When the (10-11) face of Bi$_4$AuPd$_2$ (R-3m) (11.8 Å film) is calculated with mBEEF, the work function is 4.31 eV.

We ran r²SCAN on CrSr$_2$O$_3$ (Immm) and found that its lattice constant a is 3.535 Å, its lattice constant b is 3.956 Å, its lattice constant c is 12.92 Å, its density is 5.058 g/cm³, its mean distance to the nearest neighbour is 2.167 Å and its mean distance from Cr to its 4 nearest neighbours is 2.002 Å.

We ran r²SCAN+rVV10 on the (11-20) face of NiRh$_3$Ru$_4$ (P-6m2) (4.0 Å film) and found that its magnetic moment is 0.69 μB/atom.

We ran LDA on the (101) surface of CaCu8As4 (I4/m) (3.6 Å film) and found that its density of states within about 0.2 eV of the Fermi level is 0.551 states/eV per atom.

When the (1 1 1) face of Zr$_2$Hf$_6$N (Fm-3m) (10.3 Å film) is calculated with r²SCAN, the theoretical band gap is 0.00 eV.

When substitutional P on the Se site (site 1 of 4) in ordered In$_{0.75}$Ga$_{0.25}$Se (P-6m2) (1 in 24) is calculated with r²SCAN+D3(BJ) (remark: doubtful), the net spin moment of the cell is 0.125 μB and the largest spin moment on one atom is 0.039 μB.

We ran rev-vdW-DF2 on a neutral missing Mo atom (site 2 of 2) in Mo$_2$Ta$_2$S$_7$Te (P3m1) (36-atom cell) and found that its density of states within about 0.4 eV of the Fermi level is 0.454 states/eV per atom.

When the (1 1 0) face of ZnMoZrHf (F-43m) (4.7 Å film) is calculated with r²SCAN+SOC (remark: doubtful: it includes the strain energy of another functional's geometry), the surface energy is 1.93 J/m2.

When BiSbP$_2$Te$_6$ (Cm) is calculated with HSE06+D3(BJ) (remark: doubtful: it includes the strain energy of another functional's geometry), the formation energy is 0.05 eV/atom.

When the (11-20) face of AgIrLa$_2$ (R-3m) (4.2 Å film) is calculated with SG4, the work function is 2.92 eV.

We ran mBEEF on a neutral Sb vacancy (6-fold site) in KV3Sb5 (P6/mmm) (27-atom cell, from the pure elements) (remark: doubtful: it includes the strain energy of another functional's geometry) and found that its formation energy is 3.26 eV.

We ran HSE12s on Mo$_2$V$_3$TiHf (C2/m) (remark: doubtful: this method may have relaxed the cell to another structure than the given one) and found that its density of states within about 0.4 eV of the Fermi level is 0.842 states/eV per atom.

When a neutral missing Br atom in NbOBrI$_2$ (C2/m) (30-atom cell) is calculated with HSE06 (remark: doubtful), the theoretical widest gap near the Fermi level is 0.992 eV.

When substitutional Ni on the Co site (site 3 of 3) in Al$_4$Co$_3$ (R3m) (8.33% Ni) is calculated with PBEsol, the density of states within about 0.4 eV of the Fermi level is 0.765 states/eV per atom, the spin polarisation near the Fermi level is -33.73 %, the net spin moment of the cell is 10.89 μB and the largest spin moment on one atom is 1.365 μB.

We ran r²SCAN on GaAuZr (P6$_3$mc) and found that its density of states within about 0.2 eV of the Fermi level is 0.284 states/eV per atom.

When Ti8Al (I4/mmm) is calculated with PBEsol, the volume is 16.5 Å³/atom.

We ran PBEsol+DMFT on a sheet of V$_3$NbTe$_8$ (R-3m) (2 layers) and found that its largest lasting moment of a d shell in the paramagnet is 1.393 μB, its largest instantaneous moment of a d shell is 2.260 μB and its mass enhancement of the quasiparticles is 2.595.

When Sn substituting for Ga in Mg2Cu3Ga (P63/mmc) (25% Sn) is calculated with HSE06 (remark: doubtful), the density of states within about 0.4 eV of the Fermi level is 0.237 states/eV per atom.

When the (1 0 0) face of Pd$_2$CaPAs (I4mm) (8.4 Å film) is calculated with rMS-RPBEl, the work function is 3.85 eV.

We ran HISS on substitutional As on the Si site (6-fold site) in Ni$_{12}$Hf$_2$Si$_7$ (P-3) (1 in 14) (remark: doubtful: the average over energy may be far from the value at the Fermi level itself, and can even change the other way) and found that its density of states within about 0.4 eV of the Fermi level is 0.347 states/eV per atom.

We ran r²SCAN on Li substituting for Mo in MoAl5 (R-3c) (1 in 8) and found that its substitution energy is 2.20 eV.

When substitutional Sb on the Zn site in sodium zinc arsenate (I-4) (1 in 5) is calculated with HSE06, the theoretical gap between filled and empty levels is 1.829 eV, the net spin moment of the cell is 1 μB and the largest spin moment on one atom is 0.241 μB.

We ran r²SCAN on Al$_3$NiPt$_2$ (R3m) and found that its lattice constant a is 4.047 Å and its lattice constant c is 20.87 Å.

We ran WC on substitutional Hf on the Sc site in Cu$_4$RhSc (F-43m) (1 in 4) and found that its substitution energy is -0.04 eV.